Computed values

rev-vdW-DF2 gives the reaction MoHCp2* → MoH(Cp)* + (Cp)* on Mo(111) (remark: the barrier may be too low, as DFT didn't follow the whole path; the barrier may be far too high, as the path may not begin at the reactant's lowest pose) a length of the breaking Mo-C bond in the transition state of 3.15 Å, a TS imaginary mode frequency with a frozen slab (absolute value) of 34 1/cm, a net QTAIM charge on the adsorbate in the transition state of -2.26 e and a ZPE correction to the forward barrier of -0.22 eV.